Computed values

r2SCAN+rVV10 predicts that a ferroelectric Pca2_1 Hf0.5Zr0.5O2(111) film sandwiched between Ru(0001) electrodes under short-circuit conditions (6 cation planes thick, ordered alloy, hcp Ru strained to fit the film, abrupt single-domain model, polarization counted from cubic fluorite, with 1/2 F added for each outermost cation at its top interface, polarized away from the top interface, at the interface that the polarization points away from) (remark: not checked against measurements) has a density of atomic contacts across the interface between film-side Hf and electrode-side Ru of 4.4 per nm², a length of the shortest contact between hafnium in the film and ruthenium in the electrode of 3.68 Å and an average length of interfacial contacts between Hf atoms of the film and Ru atoms of the electrode of 3.69 Å.